SrNi2In3 (P6/mmm, no. 191); MS0; enthalpy of formation: -0.2 eV/atom
Cs2HgSiSe4 (I-42m, no. 121); BLYP; enthalpy of formation: -0.9 eV/atom
Cd2PbS2Te (I-4m2); RPA@r²SCAN; enthalpy of formation: -0.5 eV/atom
Pt2CuAl6 (P-3m1, no. 164); r²SCAN+SOC; enthalpy of formation: -0.7 eV/atom
ZrNi4Cu (F-43m, no. 216); HSE06 (remark: doubtful: it includes the strain energy of another functional's geometry); enthalpy of formation: -0.3 eV/atom
TaAuAl (P4/nmm, no. 129); r2SCAN; enthalpy of formation: -0.3 eV/atom
Al4Se3SCl4 (P1, no. 1); rMS-RPBEl (remark: doubtful: it includes the strain energy of another functional's geometry); enthalpy of formation: -1.2 eV/atom
NbTa2C2 (R-3m, no. 166); r2SCAN; enthalpy of formation: -0.7 eV/atom